Relaxed structures from a DFT study of Mn on Ga's site next to Zn on Ga's site in GaN (P63mc)

They can include metastable forms and reference structures, such as a clean host or a free molecule. Learned potentials proposed many of the starting structures, and made any amorphous part.

A periodic cell (Ga148MnN150Zn, charge +1, net moment 2 μB), relaxed in DD-r2SCAN (18.4% exact exchange):
300
Lattice="15.8551 0 0 -7.9275 13.7309 0 0 0 15.4707" pbc="T T T"
Mn -0.001 1.829 -0.001
Ga 6.342 1.833 0
Ga 9.512 1.833 0
Ga 3.191 1.864 0.017
Ga 12.663 1.864 0.017
Ga -1.63 4.588 0.036
Ga 1.629 4.588 0.036
Ga 4.768 4.583 0.005
Ga 7.927 4.577 0
Ga 11.086 4.583 0.005
Ga -3.17 7.323 0.003
Ga -0.001 7.322 0.007
Ga 3.169 7.323 0.003
Ga 6.341 7.321 0
Ga 9.513 7.321 0
Ga -4.757 10.067 0
Ga -1.584 10.069 0.002
Ga 1.583 10.069 0.002
Ga 4.755 10.067 0
Ga 7.927 10.052 0.002
Ga -6.356 12.781 0.019
Ga -3.17 12.814 0.005
Ga -0.001 12.814 0.001
Ga 3.168 12.814 0.005
Ga 6.355 12.781 0.019
N -0.001 1.747 1.744
N 3.175 1.835 1.941
N 6.342 1.83 1.941
N 9.512 1.83 1.941
N 12.679 1.835 1.941
N -1.65 4.608 1.924
N 1.649 4.608 1.924
N 4.771 4.576 1.944
N 7.927 4.577 1.943
N 11.083 4.576 1.944
N -3.178 7.335 1.942
N -0.001 7.323 1.945
N 3.176 7.335 1.942
N 6.343 7.325 1.943
N 9.511 7.325 1.943
N -4.759 10.072 1.941
N -1.586 10.072 1.944
N 1.584 10.072 1.944
N 4.758 10.072 1.941
N 7.927 10.07 1.944
N -6.34 12.807 1.944
N -3.171 12.817 1.945
N -0.001 12.816 1.943
N 3.17 12.817 1.945
N 6.339 12.807 1.944
Ga 1.624 0.898 2.567
Ga 4.767 0.914 2.584
Ga 7.927 0.914 2.579
Ga 11.087 0.914 2.584
Ga 14.23 0.898 2.567
Zn -0.001 3.734 2.597
Ga 3.173 3.681 2.588
Ga 6.346 3.663 2.582
Ga 9.507 3.663 2.582
Ga 12.68 3.681 2.588
Ga -1.592 6.407 2.579
Ga 1.59 6.407 2.579
Ga 4.756 6.409 2.578
Ga 7.927 6.408 2.579
Ga 11.098 6.409 2.578
Ga -3.171 9.156 2.58
Ga -0.001 9.151 2.58
Ga 3.17 9.156 2.58
Ga 6.34 9.151 2.581
Ga 9.514 9.151 2.581
Ga -4.746 11.892 2.585
Ga -1.583 11.898 2.581
Ga 1.581 11.898 2.581
Ga 4.744 11.892 2.585
Ga 7.927 11.89 2.59
N 1.574 0.92 4.494
N 4.753 0.916 4.523
N 7.927 0.916 4.522
N 11.101 0.916 4.523
N 14.28 0.92 4.494
N 3.174 3.663 4.527
N 6.342 3.661 4.525
N 9.511 3.661 4.525
N 12.68 3.663 4.527
N -1.587 6.408 4.524
N 1.586 6.408 4.524
N 4.756 6.409 4.522
N 7.927 6.408 4.522
N 11.098 6.409 4.522
N -3.173 9.156 4.523
N -0.001 9.154 4.524
N 3.172 9.156 4.523
N 6.341 9.156 4.523
N 9.512 9.156 4.523
N -4.758 11.903 4.524
N -1.587 11.901 4.524
N 1.585 11.901 4.524
N 4.757 11.903 4.524
N 7.927 11.9 4.524
N -0.001 3.653 4.581
Ga -0.001 1.847 5.164
Ga 3.169 1.838 5.152
Ga 6.342 1.833 5.159
Ga 9.512 1.833 5.159
Ga 12.685 1.838 5.152
Ga -1.578 4.573 5.157
Ga 1.576 4.573 5.157
Ga 4.757 4.579 5.159
Ga 7.927 4.578 5.158
Ga 11.097 4.579 5.159
Ga -3.17 7.322 5.157
Ga -0.001 7.32 5.155
Ga 3.169 7.322 5.157
Ga 6.341 7.322 5.156
Ga 9.513 7.322 5.156
Ga -4.757 10.068 5.159
Ga -1.586 10.069 5.157
Ga 1.584 10.069 5.157
Ga 4.756 10.068 5.159
Ga 7.927 10.065 5.16
Ga -6.344 12.817 5.153
Ga -3.17 12.816 5.159
Ga -0.001 12.816 5.158
Ga 3.169 12.816 5.16
Ga 6.343 12.817 5.153
N -0.001 1.821 7.112
N 3.167 1.83 7.097
N 6.341 1.83 7.103
N 9.513 1.83 7.103
N 12.686 1.83 7.097
N -1.592 4.58 7.111
N 1.591 4.58 7.111
N 4.757 4.577 7.104
N 7.927 4.577 7.102
N 11.097 4.577 7.104
N -3.173 7.325 7.103
N -0.001 7.323 7.103
N 3.171 7.325 7.103
N 6.342 7.324 7.101
N 9.512 7.324 7.101
N -4.758 10.071 7.103
N -1.587 10.07 7.102
N 1.585 10.07 7.102
N 4.757 10.071 7.103
N 7.927 10.071 7.103
N -6.342 12.817 7.097
N -3.172 12.816 7.103
N -0.001 12.816 7.102
N 3.171 12.816 7.103
N 6.341 12.817 7.097
Ga 1.587 0.913 7.734
Ga 4.755 0.916 7.733
Ga 7.927 0.915 7.735
Ga 11.098 0.916 7.733
Ga 14.267 0.913 7.734
Ga -0.001 3.666 7.721
Ga 3.171 3.663 7.734
Ga 6.342 3.662 7.734
Ga 9.511 3.662 7.734
Ga 12.683 3.663 7.734
Ga -1.587 6.409 7.734
Ga 1.586 6.409 7.734
Ga 4.756 6.409 7.733
Ga 7.927 6.408 7.734
Ga 11.098 6.409 7.733
Ga -3.171 9.154 7.734
Ga -0.001 9.154 7.732
Ga 3.17 9.154 7.734
Ga 6.341 9.153 7.734
Ga 9.513 9.153 7.734
Ga -4.757 11.9 7.733
Ga -1.585 11.9 7.734
Ga 1.584 11.9 7.734
Ga 4.755 11.9 7.733
Ga 7.927 11.901 7.731
N 1.588 0.912 9.683
N 4.755 0.916 9.682
N 7.927 0.915 9.681
N 11.099 0.916 9.682
N 14.266 0.912 9.683
N -0.001 3.663 9.677
N 3.17 3.659 9.686
N 6.342 3.661 9.68
N 9.512 3.661 9.68
N 12.683 3.659 9.686
N -1.587 6.408 9.684
N 1.585 6.408 9.684
N 4.756 6.408 9.68
N 7.927 6.408 9.679
N 11.098 6.408 9.68
N -3.172 9.155 9.68
N -0.001 9.155 9.679
N 3.17 9.155 9.681
N 6.341 9.154 9.68
N 9.513 9.154 9.68
N -4.759 11.901 9.682
N -1.586 11.901 9.68
N 1.585 11.901 9.68
N 4.757 11.901 9.682
N 7.927 11.901 9.682
Ga -0.001 1.833 10.28
Ga 3.173 1.831 10.309
Ga 6.343 1.831 10.311
Ga 9.511 1.831 10.311
Ga 12.68 1.831 10.309
Ga -1.586 4.579 10.306
Ga 1.585 4.579 10.306
Ga 4.759 4.579 10.309
Ga 7.927 4.578 10.311
Ga 11.095 4.579 10.309
Ga -3.173 7.324 10.311
Ga -0.001 7.326 10.309
Ga 3.172 7.324 10.311
Ga 6.342 7.322 10.311
Ga 9.512 7.322 10.311
Ga -4.757 10.067 10.311
Ga -1.585 10.069 10.311
Ga 1.584 10.069 10.311
Ga 4.755 10.067 10.311
Ga 7.927 10.065 10.309
Ga -6.342 12.812 10.309
Ga -3.17 12.815 10.31
Ga -0.001 12.815 10.311
Ga 3.169 12.815 10.31
Ga 6.34 12.812 10.309
N -0.001 1.83 12.238
N 3.163 1.827 12.27
N 6.338 1.83 12.259
N 9.515 1.83 12.259
N 12.691 1.827 12.27
N -1.58 4.57 12.268
N 1.579 4.57 12.268
N 4.756 4.577 12.256
N 7.927 4.576 12.257
N 11.098 4.577 12.256
N -3.171 7.321 12.258
N -0.001 7.324 12.255
N 3.169 7.321 12.258
N 6.341 7.323 12.257
N 9.513 7.323 12.257
N -4.758 10.072 12.259
N -1.586 10.069 12.257
N 1.585 10.069 12.257
N 4.757 10.072 12.259
N 7.927 10.069 12.257
N -6.345 12.82 12.27
N -3.172 12.816 12.258
N -0.001 12.815 12.258
N 3.171 12.816 12.258
N 6.344 12.82 12.27
Ga 1.574 0.92 12.847
Ga 14.279 0.92 12.847
Ga 4.758 0.912 12.887
Ga 7.927 0.914 12.888
Ga 11.096 0.912 12.887
Ga -0.001 3.65 12.855
Ga 3.177 3.666 12.885
Ga 6.343 3.662 12.889
Ga 9.511 3.662 12.889
Ga 12.677 3.666 12.885
Ga -1.584 6.412 12.886
Ga 1.582 6.412 12.886
Ga 4.756 6.409 12.89
Ga 7.927 6.407 12.89
Ga 11.098 6.409 12.89
Ga -3.17 9.153 12.888
Ga -0.001 9.155 12.89
Ga 3.169 9.153 12.888
Ga 6.34 9.151 12.889
Ga 9.514 9.151 12.889
Ga -4.752 11.899 12.887
Ga -1.584 11.898 12.889
Ga 1.583 11.898 12.889
Ga 4.751 11.899 12.887
Ga 7.927 11.89 12.887
N 4.733 0.915 14.836
N 7.927 0.914 14.835
N 11.12 0.915 14.836
N 3.176 3.661 14.826
N 6.341 3.659 14.833
N 9.512 3.659 14.833
N 12.678 3.661 14.826
N -1.576 6.393 14.828
N 1.574 6.393 14.828
N 4.753 6.408 14.835
N 7.927 6.407 14.835
N 11.101 6.408 14.835
N -3.171 9.156 14.834
N -0.001 9.151 14.835
N 3.169 9.156 14.834
N 6.34 9.155 14.835
N 9.514 9.155 14.835
N -4.768 11.918 14.836
N -1.59 11.902 14.836
N 1.588 11.902 14.836
N 4.767 11.918 14.836
N 7.927 11.895 14.835
N 1.488 0.963 14.866
N 14.366 0.963 14.866
N -0.001 3.548 14.876

A periodic cell (Ga148MnN150Zn, net moment 3 μB), relaxed in DD-r2SCAN (18.4% exact exchange):
300
Lattice="15.8551 0 0 -7.9275 13.7309 0 0 0 15.4707" pbc="T T T"
Ga 0.006 1.79 0.008
Ga 3.174 1.825 0.002
Ga 6.347 1.831 0.001
Ga 9.521 1.836 0.004
Ga 12.704 1.804 0.025
Ga 1.59 4.573 0.009
Ga 4.759 4.575 0.001
Ga 7.933 4.577 0.003
Ga 11.085 4.608 0.025
Ga -3.204 7.35 0.008
Ga -0.001 7.33 0.009
Ga 3.166 7.321 0.001
Ga 6.337 7.321 0.001
Ga 9.502 7.33 0.004
Ga -4.764 10.076 0.001
Ga -1.589 10.076 0.002
Ga 1.584 10.073 0.001
Ga 4.752 10.067 0.001
Ga 7.923 10.067 0.001
Ga -6.34 12.806 0.001
Ga -3.169 12.817 0
Ga 0.003 12.82 0.001
Ga 3.173 12.821 0.003
Ga 6.342 12.804 0.004
N -1.498 4.628 1.801
N 0.005 1.814 1.944
N 3.173 1.827 1.945
N 6.343 1.83 1.945
N 9.516 1.833 1.944
N 12.693 1.762 1.921
N 1.601 4.575 1.944
N 4.757 4.576 1.944
N 7.916 4.577 1.943
N 11.043 4.62 1.921
N -3.184 7.337 1.944
N 0.005 7.338 1.944
N 3.167 7.322 1.944
N 6.337 7.323 1.944
N 9.502 7.338 1.945
N -4.76 10.074 1.945
N -1.588 10.074 1.945
N 1.584 10.071 1.944
N 4.753 10.066 1.944
N 7.924 10.068 1.944
N -6.341 12.811 1.945
N -3.171 12.816 1.944
N 0 12.818 1.945
N 3.165 12.806 1.943
N 6.349 12.799 1.945
Ga 1.591 0.907 2.583
Ga 4.761 0.915 2.579
Ga 7.934 0.92 2.578
Ga 11.111 0.918 2.574
Ga 14.259 0.906 2.58
Ga 0.02 3.641 2.554
Zn 12.656 3.646 2.579
Ga 3.181 3.657 2.581
Ga 6.343 3.661 2.579
Ga 9.521 3.672 2.574
Ga -1.594 6.436 2.554
Ga 1.584 6.408 2.579
Ga 4.755 6.407 2.578
Ga 7.926 6.407 2.576
Ga 11.085 6.404 2.58
Ga -3.176 9.164 2.583
Ga 0 9.165 2.581
Ga 3.169 9.154 2.578
Ga 6.34 9.153 2.578
Ga 9.508 9.158 2.581
Ga -4.755 11.901 2.581
Ga -1.585 11.905 2.579
Ga 1.585 11.902 2.579
Ga 4.755 11.9 2.576
Ga 7.928 11.895 2.581
N 1.586 0.916 4.525
N 4.757 0.916 4.524
N 7.929 0.917 4.524
N 11.1 0.915 4.523
N 14.27 0.911 4.525
N -0.006 3.666 4.496
N 3.171 3.661 4.524
N 6.341 3.662 4.524
N 9.513 3.664 4.523
N -1.585 6.401 4.496
N 1.584 6.407 4.521
N 4.754 6.407 4.523
N 7.925 6.408 4.523
N 11.095 6.412 4.525
N -3.171 9.155 4.525
N -0.002 9.155 4.524
N 3.169 9.153 4.523
N 6.34 9.153 4.523
N 9.512 9.156 4.526
N -4.756 11.901 4.525
N -1.585 11.901 4.524
N 1.585 11.899 4.524
N 4.756 11.899 4.523
N 7.928 11.899 4.526
N 12.693 3.667 4.579
Ga -0.006 1.832 5.148
Ga 1.581 4.575 5.149
Ga -3.174 7.318 5.148
Ga -0.004 7.321 5.149
Ga 3.172 1.83 5.158
Ga 6.345 1.832 5.156
Ga 9.519 1.835 5.152
Ga 12.686 1.845 5.152
Ga -1.596 4.571 5.156
Ga 4.757 4.577 5.158
Ga 7.931 4.576 5.154
Ga 11.111 4.572 5.152
Ga 3.169 7.323 5.157
Ga 6.341 7.322 5.155
Ga 9.512 7.323 5.156
Ga -4.758 10.069 5.158
Ga -1.586 10.071 5.158
Ga 1.585 10.07 5.158
Ga 4.755 10.07 5.155
Ga 7.926 10.069 5.157
Ga -6.343 12.815 5.158
Ga -3.17 12.816 5.157
Ga 0.002 12.818 5.156
Ga 3.172 12.82 5.154
Ga 6.341 12.816 5.156
N 0 1.834 7.097
N 3.171 1.831 7.103
N 6.342 1.831 7.102
N 9.514 1.832 7.102
N 12.685 1.826 7.109
N -1.576 4.583 7.109
N 1.584 4.576 7.096
N 4.755 4.577 7.103
N 7.926 4.577 7.102
N 11.095 4.581 7.109
N -3.169 7.322 7.097
N -0.002 7.323 7.096
N 3.168 7.322 7.102
N 6.34 7.323 7.101
N 9.511 7.325 7.103
N -4.757 10.07 7.103
N -1.586 10.07 7.103
N 1.584 10.069 7.103
N 4.755 10.068 7.101
N 7.926 10.069 7.102
N -6.342 12.816 7.103
N -3.171 12.816 7.102
N 0 12.816 7.102
N 3.17 12.815 7.102
N 6.342 12.814 7.103
Ga 1.584 0.916 7.731
Ga 4.758 0.916 7.734
Ga 7.93 0.917 7.732
Ga 11.1 0.916 7.733
Ga 14.269 0.915 7.732
Ga 0.001 3.662 7.735
Ga 3.17 3.662 7.733
Ga 6.342 3.662 7.734
Ga 9.514 3.663 7.733
Ga 12.685 3.662 7.723
Ga -1.585 6.409 7.735
Ga 1.582 6.406 7.732
Ga 4.755 6.408 7.734
Ga 7.926 6.408 7.733
Ga 11.098 6.408 7.732
Ga -3.171 9.153 7.731
Ga -0.001 9.153 7.733
Ga 3.17 9.154 7.734
Ga 6.34 9.153 7.734
Ga 9.511 9.154 7.734
Ga -4.756 11.901 7.734
Ga -1.585 11.902 7.734
Ga 1.586 11.901 7.734
Ga 4.755 11.9 7.733
Ga 7.927 11.899 7.734
N 1.586 0.915 9.678
N 4.757 0.916 9.68
N 7.928 0.916 9.678
N 11.1 0.916 9.682
N 14.271 0.915 9.682
N 0.002 3.66 9.683
N 3.169 3.662 9.681
N 6.342 3.662 9.68
N 9.514 3.663 9.682
N 12.687 3.664 9.68
N -1.586 6.411 9.683
N 1.581 6.406 9.682
N 4.754 6.407 9.68
N 7.925 6.408 9.679
N 11.099 6.41 9.682
N -3.172 9.155 9.678
N -0.001 9.153 9.681
N 3.169 9.153 9.68
N 6.34 9.153 9.679
N 9.512 9.155 9.679
N -4.756 11.901 9.679
N -1.585 11.901 9.68
N 1.585 11.9 9.68
N 4.755 11.899 9.679
N 7.927 11.899 9.679
Ga 0.001 1.828 10.311
Ga 3.171 1.83 10.311
Ga 6.343 1.831 10.312
Ga 9.513 1.831 10.31
Ga 12.686 1.832 10.308
Ga -1.583 4.579 10.305
Ga 1.585 4.576 10.316
Ga 4.757 4.576 10.312
Ga 7.927 4.578 10.312
Ga 11.1 4.578 10.308
Ga -3.173 7.326 10.311
Ga -0.002 7.324 10.316
Ga 3.169 7.322 10.313
Ga 6.34 7.323 10.312
Ga 9.51 7.325 10.31
Ga -4.758 10.07 10.31
Ga -1.587 10.071 10.311
Ga 1.585 10.07 10.312
Ga 4.755 10.069 10.312
Ga 7.926 10.069 10.312
Ga -6.343 12.814 10.31
Ga -3.171 12.816 10.312
Ga 0 12.817 10.312
Ga 3.171 12.816 10.312
Ga 6.341 12.813 10.31
N 0.002 1.828 12.259
N 3.172 1.829 12.257
N 6.344 1.831 12.257
N 9.515 1.832 12.254
N 12.689 1.838 12.263
N -1.577 4.582 12.261
N 1.582 4.573 12.268
N 4.755 4.576 12.258
N 7.929 4.578 12.257
N 11.106 4.578 12.263
N -3.173 7.327 12.259
N -0.006 7.322 12.268
N 3.165 7.32 12.259
N 6.338 7.322 12.258
N 9.509 7.325 12.254
N -4.759 10.07 12.255
N -1.587 10.071 12.257
N 1.583 10.07 12.258
N 4.753 10.067 12.258
N 7.924 10.068 12.256
N -6.343 12.813 12.255
N -3.171 12.816 12.257
N 0.001 12.818 12.257
N 3.172 12.817 12.257
N 6.341 12.812 12.254
Ga 1.59 0.91 12.891
Ga 4.759 0.916 12.891
Ga 7.93 0.917 12.892
Ga 11.099 0.918 12.888
Ga 14.272 0.908 12.889
Ga 0.001 3.651 12.889
Ga 3.173 3.658 12.892
Ga 6.344 3.662 12.891
Ga 9.515 3.661 12.888
Ga 12.694 3.668 12.87
Ga -1.594 6.415 12.889
Ga 1.583 6.407 12.894
Ga 4.754 6.406 12.892
Ga 7.925 6.408 12.892
Ga 11.093 6.415 12.889
Ga -3.174 9.161 12.891
Ga -0.003 9.159 12.892
Ga 3.168 9.153 12.892
Ga 6.339 9.153 12.892
Ga 9.51 9.155 12.89
Ga -4.757 11.901 12.89
Ga -1.584 11.903 12.891
Ga 1.586 11.903 12.891
Ga 4.755 11.898 12.892
Ga 7.927 11.898 12.89
N 1.596 0.903 14.835
N 4.761 0.917 14.836
N 7.934 0.92 14.836
N 11.107 0.927 14.828
N 14.278 0.9 14.826
N 3.167 3.658 14.837
N 6.345 3.662 14.835
N 9.527 3.664 14.828
N 1.572 6.4 14.84
N 4.75 6.405 14.836
N 7.923 6.407 14.836
N 11.089 6.423 14.826
N -3.177 9.17 14.835
N -0.006 9.153 14.837
N 3.165 9.15 14.836
N 6.337 9.152 14.836
N 9.509 9.158 14.834
N -4.754 11.902 14.834
N -1.583 11.904 14.836
N 1.587 11.903 14.835
N 4.754 11.897 14.836
N 7.929 11.896 14.834
N -0.014 3.623 14.859
N 12.736 3.692 14.859
N -1.626 6.416 14.859
Mn -1.583 4.579 15.463

A periodic cell (Ga148MnN150Zn, charge -1, net moment 4 μB), relaxed in DD-r2SCAN (18.4% exact exchange):
300
Lattice="15.8551 0 0 -7.9275 13.7309 0 0 0 15.4707" pbc="T T T"
Ga 0.002 1.809 0.006
Ga 3.17 1.829 0.001
Ga 6.343 1.831 -0.001
Mn -1.612 4.562 0.033
Ga 1.583 4.567 0.01
Ga 4.757 4.575 0.002
Ga 7.925 4.575 0.001
Ga -3.19 7.336 0.006
Ga -0.01 7.326 0.01
Ga 3.164 7.32 0.003
Ga 6.339 7.322 0.001
Ga 9.511 7.322 0.001
Ga -4.763 10.073 0.002
Ga -1.588 10.07 0.001
Ga 1.584 10.071 0.002
Ga 4.754 10.068 0.001
Ga 7.925 10.068 0.001
Ga -6.342 12.809 0.002
Ga -3.172 12.816 0
Ga 0 12.817 -0.001
Ga 3.168 12.815 0.001
Ga 6.339 12.815 0.001
N 0.009 1.824 1.95
N 3.176 1.829 1.947
N 6.344 1.83 1.944
N 9.515 1.832 1.938
N 12.692 1.765 1.906
N -1.46 4.65 1.905
N 4.765 4.578 1.946
N 7.917 4.578 1.943
N 11.045 4.617 1.906
N -3.172 7.335 1.95
N 3.176 7.326 1.947
N 6.342 7.325 1.945
N 9.507 7.338 1.943
N -4.758 10.074 1.947
N -1.585 10.075 1.947
N 1.59 10.077 1.946
N 4.758 10.069 1.945
N 7.928 10.07 1.945
N -6.339 12.813 1.947
N -3.17 12.816 1.945
N 0 12.818 1.944
N 3.166 12.807 1.943
N 6.352 12.803 1.943
N 1.62 4.58 1.952
N 0.02 7.352 1.951
Ga 1.587 0.913 2.58
Ga 4.76 0.916 2.578
Ga 7.937 0.921 2.574
Ga 11.118 0.926 2.563
Ga 14.258 0.92 2.567
Ga 0.028 3.663 2.574
Ga 3.186 3.66 2.582
Ga 6.348 3.662 2.578
Ga 9.532 3.674 2.563
Zn 12.694 3.668 2.552
Ga -1.57 6.432 2.574
Ga 1.588 6.41 2.578
Ga 4.759 6.408 2.578
Ga 7.932 6.407 2.573
Ga 11.097 6.396 2.567
Ga -3.172 9.157 2.58
Ga 0.006 9.168 2.582
Ga 3.172 9.157 2.578
Ga 6.343 9.155 2.577
Ga 9.512 9.156 2.578
Ga -4.755 11.901 2.58
Ga -1.584 11.904 2.578
Ga 1.588 11.905 2.578
Ga 4.758 11.905 2.573
Ga 7.929 11.899 2.578
N 1.59 0.915 4.526
N 4.76 0.916 4.524
N 7.93 0.917 4.521
N 11.103 0.917 4.517
N 14.274 0.914 4.52
N 0.01 3.663 4.523
N 3.178 3.661 4.528
N 6.344 3.662 4.525
N 9.516 3.665 4.517
N -1.579 6.417 4.523
N 1.589 6.41 4.526
N 4.758 6.409 4.525
N 7.928 6.41 4.521
N 11.099 6.413 4.52
N -3.169 9.159 4.526
N 0.003 9.161 4.528
N 3.172 9.155 4.525
N 6.343 9.155 4.523
N 9.514 9.157 4.525
N -4.754 11.902 4.526
N -1.584 11.903 4.524
N 1.587 11.902 4.525
N 4.758 11.9 4.521
N 7.93 11.9 4.525
N 12.698 3.67 4.574
Ga -0.002 1.833 5.15
Ga 9.522 1.837 5.144
Ga 12.69 1.851 5.142
Ga -1.589 4.576 5.149
Ga 7.936 4.577 5.149
Ga 11.118 4.572 5.142
Ga -3.17 7.321 5.15
Ga 3.175 12.824 5.149
Ga 3.173 1.831 5.158
Ga 6.347 1.832 5.154
Ga 1.588 4.578 5.156
Ga 4.761 4.578 5.158
Ga 0.002 7.326 5.156
Ga 3.172 7.324 5.157
Ga 6.345 7.323 5.154
Ga 9.518 7.322 5.151
Ga -4.756 10.07 5.157
Ga -1.584 10.072 5.158
Ga 1.588 10.074 5.158
Ga 4.758 10.072 5.154
Ga 7.928 10.07 5.156
Ga -6.341 12.817 5.157
Ga -3.169 12.817 5.157
Ga 0.003 12.82 5.154
Ga 6.343 12.821 5.151
N 0.002 1.832 7.099
N 3.173 1.831 7.104
N 6.342 1.831 7.101
N 9.513 1.831 7.094
N 12.686 1.826 7.103
N -1.575 4.584 7.107
N 1.589 4.578 7.104
N 4.757 4.578 7.104
N 7.926 4.578 7.097
N 11.095 4.582 7.103
N -3.169 7.325 7.099
N 0.003 7.326 7.104
N 3.171 7.324 7.104
N 6.341 7.324 7.101
N 9.512 7.326 7.098
N -4.756 10.071 7.102
N -1.585 10.071 7.104
N 1.586 10.07 7.104
N 4.756 10.069 7.101
N 7.927 10.069 7.101
N -6.341 12.816 7.102
N -3.17 12.816 7.103
N 0 12.816 7.101
N 3.171 12.814 7.097
N 6.343 12.814 7.098
Ga 1.584 0.917 7.734
Ga 4.758 0.916 7.735
Ga 7.93 0.918 7.73
Ga 11.101 0.917 7.726
Ga 14.269 0.916 7.728
Ga 0 3.663 7.735
Ga 3.171 3.663 7.737
Ga 6.344 3.662 7.732
Ga 9.515 3.663 7.726
Ga 12.687 3.664 7.718
Ga -1.584 6.408 7.735
Ga 1.585 6.408 7.738
Ga 4.757 6.408 7.736
Ga 7.929 6.408 7.73
Ga 11.099 6.408 7.728
Ga -3.171 9.153 7.734
Ga 0 9.154 7.737
Ga 3.171 9.154 7.736
Ga 6.342 9.154 7.734
Ga 9.513 9.154 7.733
Ga -4.756 11.901 7.735
Ga -1.585 11.901 7.735
Ga 1.587 11.902 7.732
Ga 4.757 11.902 7.73
Ga 7.927 11.901 7.733
N 1.585 0.915 9.679
N 4.755 0.915 9.68
N 7.925 0.914 9.676
N 11.095 0.912 9.671
N 14.272 0.912 9.674
N -0.001 3.661 9.682
N 3.168 3.662 9.683
N 6.339 3.661 9.678
N 9.508 3.66 9.671
N 12.684 3.662 9.672
N -1.587 6.408 9.682
N 1.582 6.406 9.685
N 4.754 6.408 9.681
N 7.925 6.408 9.676
N 11.097 6.412 9.674
N -3.172 9.155 9.679
N -0.002 9.152 9.683
N 3.169 9.152 9.681
N 6.34 9.153 9.679
N 9.511 9.155 9.678
N -4.757 11.9 9.68
N -1.587 11.9 9.68
N 1.583 11.898 9.678
N 4.755 11.898 9.676
N 7.927 11.899 9.678
Ga -0.002 1.83 10.314
Ga 3.169 1.83 10.315
Ga 6.342 1.831 10.312
Ga 9.512 1.831 10.307
Ga 12.683 1.829 10.299
Ga -1.588 4.576 10.317
Ga 1.58 4.575 10.321
Ga 4.754 4.576 10.315
Ga 7.926 4.577 10.309
Ga 11.096 4.578 10.299
Ga -3.173 7.322 10.314
Ga -0.005 7.321 10.321
Ga 3.167 7.321 10.317
Ga 6.34 7.322 10.313
Ga 9.511 7.323 10.31
Ga -4.758 10.069 10.313
Ga -1.587 10.068 10.315
Ga 1.583 10.068 10.315
Ga 4.755 10.069 10.313
Ga 7.926 10.069 10.313
Ga -6.344 12.815 10.313
Ga -3.172 12.815 10.314
Ga -0.001 12.816 10.312
Ga 3.17 12.815 10.309
Ga 6.341 12.815 10.31
N 9.509 1.829 12.248
N 12.681 1.818 12.237
N 11.086 4.581 12.237
N -0.001 1.827 12.255
N 3.169 1.829 12.259
N 6.34 1.83 12.256
N -1.591 4.574 12.264
N 1.578 4.573 12.266
N 4.752 4.576 12.258
N 7.92 4.578 12.251
N -3.176 7.325 12.255
N -0.008 7.319 12.266
N 3.164 7.32 12.261
N 6.337 7.322 12.257
N 9.506 7.325 12.253
N -4.76 10.069 12.256
N -1.588 10.069 12.259
N 1.582 10.066 12.258
N 4.753 10.066 12.257
N 7.924 10.068 12.256
N -6.344 12.813 12.256
N -3.173 12.815 12.258
N -0.002 12.815 12.256
N 3.168 12.809 12.251
N 6.34 12.809 12.253
Ga 1.582 0.913 12.896
Ga 4.755 0.915 12.894
Ga 7.928 0.916 12.891
Ga 11.096 0.912 12.885
Ga 14.266 0.912 12.887
Ga 12.663 3.65 12.876
Ga -0.009 3.653 12.913
Ga 3.166 3.66 12.898
Ga 6.339 3.662 12.892
Ga 9.509 3.661 12.885
Ga -1.598 6.405 12.913
Ga 1.577 6.403 12.901
Ga 4.752 6.406 12.894
Ga 7.925 6.406 12.891
Ga 11.094 6.407 12.887
Ga -3.175 9.153 12.896
Ga -0.004 9.151 12.898
Ga 3.167 9.152 12.894
Ga 6.339 9.153 12.892
Ga 9.51 9.153 12.892
Ga -4.759 11.899 12.893
Ga -1.587 11.899 12.894
Ga 1.584 11.898 12.892
Ga 4.753 11.899 12.891
Ga 7.924 11.899 12.892
N 1.594 0.899 14.837
N 4.757 0.915 14.837
N 7.924 0.914 14.834
N 11.085 0.899 14.82
N 14.273 0.903 14.823
N 12.622 3.626 14.784
N 3.177 3.659 14.839
N 6.337 3.661 14.834
N 9.491 3.658 14.82
N 1.577 6.404 14.844
N 4.752 6.407 14.838
N 7.922 6.408 14.835
N 11.089 6.417 14.823
N -3.181 9.17 14.837
N 0.001 9.161 14.839
N 3.168 9.151 14.838
N 6.339 9.153 14.836
N 9.509 9.156 14.835
N -4.757 11.901 14.836
N -1.586 11.902 14.837
N 1.582 11.897 14.834
N 4.754 11.896 14.835
N 7.927 11.896 14.835
N 0.032 3.617 14.855
N -1.609 6.458 14.855
Ga 9.516 1.833 15.464
Ga 12.676 1.822 15.466
Ga 11.087 4.575 15.466
